compound	symmetry	system	method	remark	surface energy per unit area [J/m^2]
InAlO3(11-20) slab	No. 161	5.1-Å-thick slab	SevenNet-l3i5 (machine-learned potential)	-	1.1
Au4Cu5Zn(010) slab	No. 12	7.7-Å-thick slab	GAM	doubtful: it includes the strain energy of another functional's geometry	1.0
Zr4ZnSb(101) slab	No. 124	6.5-Å-thick slab	PET-MAD-S 1.6 (machine-learned potential)	-	1.6
V2MoMn	Fm-3m	(110) surface, 10.4 Å film	optB86b-vdW	doubtful: it includes the strain energy of another functional's geometry	3.2
VAu(010) slab	No. 11	5.5-Å-thick slab	GGA-PBEsol	-	1.5
Sc6MnGa5(001) slab	No. 71	6.9-Å-thick slab	SevenNet-l3i5 (machine-learned potential)	-	0.9
Sc5Bi(010) slab	No. 65	20.9-Å-thick slab	MACE-MPA-0 (machine-learned potential)	-	1.4
TaNbCN(11-20) slab	No. 156	8.9-Å-thick slab	rev-vdW-DF2	doubtful: it includes the strain energy of another functional's geometry	3.1
HgZnSe2	Cm	(010) surface, 4.1 Å film	PET-MAD-S 1.6 (machine-learned potential)	-	0.3
Sr3Au4Al2(010) slab	No. 12	4.6-Å-thick slab	r²SCAN	-	0.8
Hf2GeN	P63/mmc	(11-20) surface, 8.0 Å film	PET-MAD-S 1.6 (machine-learned potential)	-	2.0
BaNi2Ga2	I4/mmm	(100) surface, 4.2 Å film	PET-OMat-S (machine-learned potential)	-	0.7
CdZnGe2O6	C2/c	(001) surface, 5.3 Å film	GGA-PBEsol	-	1.3
TiTaMoIr(110) slab	No. 216	8.9-Å-thick slab	r2SCAN+SOC	-	2.9
WMoIrAg(001) slab	No. 51	9.8-Å-thick slab	HSEsol	doubtful: it includes the strain energy of another functional's geometry	3.3
Ag3In(100) slab	No. 59	7.1-Å-thick slab	PET-OMat-S (machine-learned potential)	-	0.6